Computed values

Calculations on S substituting for O (site 3 of 6) in CuI2O6 in P21 (1 in 24) with HISS yield a calculated widest gap near the Fermi level of 3.766 eV, a calculated gap between filled and empty levels of 3.766 eV, a net spin moment of the cell of 4 μB and a largest spin moment on one atom of 0.821 μB.